[PBEsol ΔSCF on r2SCAN+rVV10 geometries] α-cristobalite SiO2(101) with 4.9 single silanols per nm², O atom (in C8H24N4O3Ta; bonded to C, O and Ta) of the adsorbed product of the step O-Ta(NMe2)4* + O3 → O-Ta(NMe2)3(NMeCH2-OOOH)* (earlier: Ta(NMe2)5 binds at O-H and loses NMe2 as HNMe2), coverage 0.61 per nm² (remark: its lab check passed, but had no case like this; the product may have lower forms; less sure, as electrons probably drifted into a level that the hole pulls down): binding energy Eb of the oxygen 1s level with respect to the vacuum level of the surface without adsorbates (calibrated to one measured line) = 538.77 eV, O 1s core-level shift with respect to the substrate line = 0.83 eV
[r2SCAN ΔSCF on r2SCAN+rVV10 geometries] OH-terminated amorphous Al2O3 (7.2 OH nm⁻²), O atom (bonded to C, and to Al of the surface; accepting an H bond from O) of intact adsorbed 2,2,6,6-tetramethyl-3,5-heptanedione (enol), at a coverage of 0.45/nm² (remark: its lab check passed, but had no case like this; one small patch, and a learned potential made the glass; the surface is metastable, as it has a lower form): binding energy Eb of the oxygen 1s level with respect to the vacuum level of the surface without adsorbates (calibrated to one measured line) = 537.56 eV, O 1s core-level shift with respect to the substrate line = 1.53 eV, ΔBE_initial(O 1s) vs. substrate peak = 1.58 eV, final-state (screening) contribution to the O 1s binding energy shift from the substrate line = -0.05 eV
[HSE06 ΔSCF on r2SCAN+rVV10 geometries] hydroxylated monoclinic HfO2(-111) surface (2.3 terminal OH/nm², 2.3 bridging OH/nm²), O atom (in GaHO; bonded to H and Ga, and to Hf of the surface) of the adsorbed product of the step O-H* + O-Ga(OH)2* → (O)2Ga(OH)* + H2O (earlier: GaMe3 binds at O-H and loses Me as CH4, then H2O replaces the grafted group's Me with OH, releasing CH4 (twice)), at a coverage of 0.76/nm² (remark: its lab check passed, but had no case like this; the product may have lower forms): binding energy Eb of the oxygen 1s level with respect to the vacuum level of the surface without adsorbates (calibrated to one measured line) = 537.38 eV, O 1s core-level shift with respect to the substrate line = 2.18 eV
[r2SCAN ΔSCF on r2SCAN+rVV10 geometries] AlN (10-10) face with all top aluminum sites singly occupied by OH and all top nitrogen sites singly occupied by hydrogen, surface O atom (bonded to H and Al, and to Zr of the adsorbate; donating an H bond to O; level with the adsorbate-free surface's top heavy atom; one of 2 alike) beside intact adsorbed ZrCl4, at a coverage of 1.08/nm² (remark: its lab check passed, but had no case like this; the surface is metastable, as it has a lower form): binding energy Eb of the oxygen 1s level with respect to the vacuum level of the surface without adsorbates (calibrated to one measured line) = 536.95 eV
[HSE06 ΔSCF on r2SCAN+rVV10 geometries] wurtzite ZnO(10-10) face after fluorination to 11.9 F atoms per nm², surface O atom (bonded to 3 Zn; 2.7 Å below the adsorbate-free surface's top heavy atom) beside intact adsorbed aniline, at a coverage of 0.75/nm² (remark: its lab check passed, but had no case like this; the surface is metastable, as it has a lower form; a bond of the surface opens): binding energy Eb of the oxygen 1s level with respect to the vacuum level of the surface without adsorbates (calibrated to one measured line) = 536.64 eV, O 1s core-level shift with respect to the substrate line = -0.61 eV
[HSE06 ΔSCF on r2SCAN+rVV10 geometries] OH-terminated amorphous InGaZnO4 (6.9 OH nm⁻²), surface O atom (bonded to Ga and In, and to Ti of the adsorbate; 0.4 Å below the adsorbate-free surface's top heavy atom) beside the adsorbed product of the step O-Ti(NMe2)3* + H2O → O-Ti(NMe2)2(OH)* + HNMe2 (earlier: Ti(NMe2)4 binds at O-H and loses NMe2 as HNMe2), at a coverage of 0.86/nm² (remark: its lab check passed, but had no case like this; one small patch, and a learned potential made the glass; the surface is metastable, as it has a lower form; the product may have lower forms): binding energy Eb of the oxygen 1s level with respect to the vacuum level of the surface without adsorbates (calibrated to one measured line) = 534.64 eV, O 1s core-level shift with respect to the substrate line = 0.11 eV
[r2SCAN ΔSCF on r2SCAN+rVV10 geometries] hydroxylated (-111) surface of monoclinic ZrO2 with 4.5 bridging OH groups per nm², surface O atom (bonded to Zr, and to Zr of the adsorbate; accepting an H bond from O; 0.3 Å above the adsorbate-free surface's top heavy atom) beside the adsorbed product of the step O-Zr(C5H5)(NMe2)2* → O-Zr(C5H5)(NMeCH2)* + HNMe2 (earlier: ZrCp(NMe2)3 binds at O-H and loses NMe2 as HNMe2), at a coverage of 0.75/nm² (remark: its lab check passed, but had no case like this; the product may have lower forms): binding energy Eb of the oxygen 1s level with respect to the vacuum level of the surface without adsorbates (calibrated to one measured line) = 533.97 eV, O 1s core-level shift with respect to the substrate line = -0.69 eV, ΔBE_initial(O 1s) vs. substrate peak = -0.62 eV, final-state (screening) contribution to the O 1s binding energy shift from the substrate line = -0.07 eV
[PBEsol ΔSCF on r2SCAN+rVV10 geometries] TiO2(101) (anatase, clean surface), surface O atom (bonded to 2 Ti, and to Hf of the adsorbate; level with the adsorbate-free surface's top heavy atom; one of 2 alike) beside intact adsorbed HfCl4, at a coverage of 0.86/nm² (remark: its lab check passed, but had no case like this): binding energy Eb of the oxygen 1s level with respect to the vacuum level of the surface without adsorbates (calibrated to one measured line) = 535.86 eV, O 1s core-level shift with respect to the substrate line = 0.19 eV